Q: What does PBEsol give for the titanium palladium silicide TiPdSi (space group P-6m2)?
A: The calculated band gap Eg is 0.0 eV.

Task: estimate the PET-OMat-S (machine-learned potential) result for Hg2GeSiAs4 (space group I-4) (uniaxial [001] strain of +1%).
Answer: volume per atom 26 A^3/atom

Q: What does PBEsol give for HfZrTi2N4 (space group Cmmm)?
A: The formation energy is -1.9 eV/atom.

Task: estimate the r2SCAN result for SnLaSbS6 (space group P312).
Answer: formation energy -0.8 eV/atom

Q: What does r²SCAN+rVV10 give for rhombohedral elemental bismuth?
A: The electronic density of states near the Fermi level (within about 0.2 eV) is 0.067 states/eV per atom.

Task: estimate the HSE06 result for AlB2-type zirconium boride (strained +3% in shear between [0001] and [1-100]).
Answer: electronic density of states near the Fermi level (within about 0.2 eV) 0.083 states/eV per atom, strain energy Es 7.885 meV atom⁻¹ and shearing stress (τ) 8.278 GPa

Task: estimate the SOGGA result for intermetallic W2RhAl (space group I4/mmm).
Answer: calculated band gap Eg 0.0 eV

Q: What does HSE06 give for AlInPBi (space group Pmm2)?
A: The formation energy is -0.2 eV/atom.

Q: What does BEEF-vdW give for LiAgAl2Te4 (space group I-42m)?
A: The volume per atom is 31 A^3/atom.

Task: estimate the BEEF-vdW result for Sr3PCl3 (space group Pm-3m).
Answer: elastic stiffness c44 16.40 GPa, νH 0.226, longitudinal wave speed cL in a polycrystal 4.586 km/s, transverse wave speed cT in a polycrystalline solid 2.729 km/s and θD^el 282.7 K

Q: What does rev-vdW-DF2 give for Hg4SSe3 (space group R-3m)?
A: The volume per atom is 24 A^3/atom.

Task: estimate the PBEsol result for SnGeSSe (space group Cm) (remark: doubtful: it relaxed to a cell whose proportions differ from the given one's by over 8%).
Answer: highest zone-center phonon frequency of the computed cell 204.8 cm⁻¹